Calculated properties

[DFT-PBEsol] C₃N₆Y₂ [C2/m], Mn on the Y site, 12.5% Mn doping: total spin moment per cell = 4 μB, max. atomic spin moment m_s = 3.435 μB
[r²SCAN+D3(BJ)-ATM] alpha-Zn3V2O8, W substitutional on Zn (W_Zn) (site 2 of 2), 1 in 6: total spin moment per cell = 4 μB, max. atomic spin moment m_s = 0.888 μB
[TASK] GeSe, Al substituting for Ge in a sheet, 11.1% Al (remark: doubtful): total spin moment per cell = 0.500 μB, max. atomic spin moment m_s = 0.029 μB
[r²SCAN+D3(BJ)-ATM] K2CuIrH6 [P-3m1], neutral Cu vacancy (V_Cu), 60-atom cell: total spin moment per cell = 1 μB, max. atomic spin moment m_s = 0.288 μB
[PBEsol+SOC] antiferrodistortive SrTiO3, Mo substitutional on Sr (Mo_Sr), 1 in 8 (remark: doubtful: the moment doesn't fit the electron count, so bands are partly filled on this k-mesh): total spin moment per cell = 3.29 μB, max. atomic spin moment m_s = 2.365 μB, magnitude of the largest atomic orbital magnetic moment = 0.021 μB
[optB88-vdW] SnSi6 [C2/m], neutral Si vacancy (V_Si) (site 2 of 6), 42-atom cell (remark: doubtful): total spin moment per cell = 0.469 μB, max. atomic spin moment m_s = 0.122 μB
[DFT (LDA)] cinnabar-type HgSe, Nb substitutional on Hg (Nb_Hg), 1 in 12 (remark: doubtful): total spin moment per cell = 0.436 μB, max. atomic spin moment m_s = 0.175 μB
[DFT-PBEsol] Na2LiIrCl6 [R3], neutral Li vacancy (V_Li), 40-atom cell: total spin moment per cell = 1 μB, max. atomic spin moment m_s = 0.159 μB
[DFT-r2SCAN] scheelite-type SrMoO4 [I41/a], vanadium substitutional on Sr, 1 in 8: total spin moment per cell = 3 μB
[DFT-r2SCAN] eulytine (Bi4Si3O12), Pt substitutional on Bi (Pt_Bi), 1 in 8: total spin moment per cell = 1 μB, max. atomic spin moment m_s = 0.517 μB
[DFT-PBEsol] Mg2Si [Fm-3m], Cr substitutional on Mg (Cr_Mg), 1 in 32: total spin moment per cell = 4 μB, max. atomic spin moment m_s = 3.425 μB
[DFT-r2SCAN] Hf2TiSiO8 [Cmm2], neutral O vacancy (V_O) (site 3 of 4), 24-atom cell: total spin moment per cell = 2 μB, max. atomic spin moment m_s = 0.819 μB
[DFT-r2SCAN] CoPdZnO4 [Imma], Cd substituting for Zn, 1 in 4 (remark: doubtful): total spin moment per cell = 0.003 μB, electron spin polarization in an energy window around E_F = 32.53 %
[HLE17] ordered BaSe0.5Te0.5 [P4/mmm], neutral Ba vacancy (V_Ba) (next to 4 Se and 2 Te), 32-atom cell: total spin moment per cell = 2 μB, max. atomic spin moment m_s = 0.209 μB
[DFT-r2SCAN] AlPSe3 [C2/m], neutral Se on the P site (Se_P), 30-atom cell (remark: doubtful: the run may have ended in a false, metastable or unconverged electronic or spin state): total spin moment per cell = 0.000 μB, max. atomic spin moment m_s = 0.000 μB
[BEEF-vdW] Ba3Hf2ZrO9 [P-3m1], Ta substituting for Hf, 1 in 6 (remark: doubtful: the moment doesn't fit the electron count, so bands are partly filled on this k-mesh): total spin moment per cell = 0.554 μB, max. atomic spin moment m_s = 0.153 μB